First-principles data

orthorhombic NOF (Pmn2_1, #31) was studied in rev-vdW-DF2, where its formation energy from the elements equals -0.5 eV per atom.

CsAgBrCl (P4/nmm) was studied in r2SCAN+rVV10, where its formation energy from the elements equals -1.4 eV per atom.

tetragonal RhCuH4 (P4/mmm, #123) was studied in r2SCAN meta-GGA, where its formation energy from the elements equals 0.1 eV per atom.

SrPb (Cmcm) was studied in r2SCAN meta-GGA, where its formation energy from the elements equals -0.7 eV per atom.

orthorhombic CaICl (Pnma, #62) was studied in r2SCAN+rVV10, where its formation energy from the elements equals -2.3 eV per atom.

Within r2SCAN+rVV10, monoclinic K3Re2P4 (Cm, #8) is found to have a formation energy from the elements of -0.5 eV per atom.

Within GGA-PBEsol, monoclinic AcGaO3 (Cm, #8) is found to have a formation energy from the elements of -2.5 eV per atom.

orthorhombic CeThPoO6 (Imm2, #44) was studied in GGA-PBEsol, where its formation energy from the elements equals -2.8 eV per atom.